First-principles data

Within AM05, CaTi2O5 in P-1 is found to have a calculated band gap of 2.87 eV.
Within PBEsol, Al4Co3Ni3Ta2 in No. 139 is found to have an E_form of -0.49 eV atom⁻¹.